Computed values

At the r2SCAN+SOC level, a (001) slab of Au2BiSn [Pmmn, #59] (7.8 Å slab) shows a N(E) within ~0.2 eV of E_F of 0.530 states/eV per atom.
At the TM level, a (001) slab of MgSnZr (roughly 8 angstroms thick, using the ordered phase's crystallographic axes, outermost tin atoms replaced by silicon) (remark: doubtful) shows a N(E) within ~0.2 eV of E_F of 1.125 states/eV per atom.
At the HSE12s level, a (10-10) slab of In3Pd2PtY3 [P-62m, #189] (6.6 Å slab) (remark: doubtful) shows a N(E) within ~0.2 eV of E_F of 0.557 states/eV per atom.
According to WC, AuV [P21/m, #11] has a N(E) within ~0.2 eV of E_F of 0.841 states/eV per atom and a Fermi-surface average of v_F of 3.036 10⁵ m/s.
At the hybrid DFT (HSE06) level, the (110) surface of TiNbVIr [F-43m] (8.7 Å film) shows a N(E) within ~0.2 eV of E_F of 0.592 states/eV per atom.
At the HISS level, a two-dimensional structure of tin sesquiselenide [R-3m, #166] (3-layer) shows a N(E) within ~0.2 eV of E_F of 0.277 states/eV per atom.
At the DFT (PBEsol) level, the (100) surface of BaMnFeP2 [I-4m2] (5.7 Å film) shows a N(E) within ~0.2 eV of E_F of 0.496 states/eV per atom, a spin polarization P close to the Fermi level of -17.20 % and a maximum spin magnetic moment on a single atom of 2.926 μ_B.
According to DFT (PBEsol), a (110) slab of Bi4SeY5 [I4/m, #87] (6.9 Å slab) has a N(E) within ~0.2 eV of E_F of 0.428 states/eV per atom.
At the DFT (r2SCAN) level, a (001) slab of BNiTa [Cmcm, #63] (6.1 Å slab) (remark: doubtful) shows a N(E) within ~0.2 eV of E_F of 0.729 states/eV per atom.
According to vdW-DF3-opt1, a (110) slab of Mo3Nb2W6 [C2/m, #12] (13.2 Å slab) has a N(E) within ~0.2 eV of E_F of 0.669 states/eV per atom.
At the HISS+SOC level, a (110) slab of Al3RhRu2 [P4/mmm, #123] (4.2 Å slab) shows a N(E) within ~0.2 eV of E_F of 0.406 states/eV per atom.
At the DFT (PBEsol) level, a (11-20) slab of AlAuSr2 [R3m, #160] (6.7 Å slab) shows a N(E) within ~0.2 eV of E_F of 0.867 states/eV per atom.
At the hybrid DFT (HSE06) level, the (110) surface of Pd4AuSn [C2/m] (3.6 Å film) shows a N(E) within ~0.2 eV of E_F of 0.426 states/eV per atom.
At the TASK level, a (010) slab of Co4Ga3Hf2 [C2/m, #12] (6.4 Å slab) shows a N(E) within ~0.2 eV of E_F of 0.472 states/eV per atom and a spin polarization P close to the Fermi level of -11.94 %.
According to DFT (PBEsol), a (110) slab of N5Ti2Zr3 [I4/mmm, #139] (8.9 Å slab) has a N(E) within ~0.2 eV of E_F of 0.437 states/eV per atom.
At the r2SCAN+SOC level, the (11-20) surface of Hf3N [R-3c] (11.0 Å film) shows a N(E) within ~0.2 eV of E_F of 0.731 states/eV per atom.
At the DFT (r2SCAN) level, a (010) slab of aluminum antimonide [Cm, #8] (4.8 Å slab) (remark: doubtful) shows a N(E) within ~0.2 eV of E_F of 0.323 states/eV per atom.
According to r2SCAN+SOC, the (010) surface of BaSbAs [P21/m] (10.7 Å film) (remark: doubtful) has a N(E) within ~0.2 eV of E_F of 0.496 states/eV per atom.
According to HSE12s, a (11-20) slab of CuGaLaNi [R3m, #160] (8.4 Å slab) has a N(E) within ~0.2 eV of E_F of 0.633 states/eV per atom.
According to hybrid DFT (HSE06), a (110) slab of CuTa5W4 [P4/mmm, #123] (9.1 Å slab) has a N(E) within ~0.2 eV of E_F of 0.624 states/eV per atom.
According to DFT (LDA), a (110) slab of Cr4Mo3 [I4/mmm, #139] (4.2 Å slab) has a N(E) within ~0.2 eV of E_F of 1.246 states/eV per atom.
At the SG4 level, a two-dimensional structure of Nb2NiS4Se2 [C2/m, #12] (2-layer) shows a N(E) within ~0.2 eV of E_F of 0.197 states/eV per atom.
According to rev-vdW-DF2, a (100) slab of Sn2SrZn2 [P21/m, #11] (18.7 Å slab) has a N(E) within ~0.2 eV of E_F of 0.269 states/eV per atom.
According to DFT (r2SCAN), a (001) slab of Co2GeSn [P21/c, #14] (5.4 Å slab) has a N(E) within ~0.2 eV of E_F of 0.457 states/eV per atom, a spin polarization P close to the Fermi level of -18.66 % and a maximum spin magnetic moment on a single atom of 1.687 μ_B.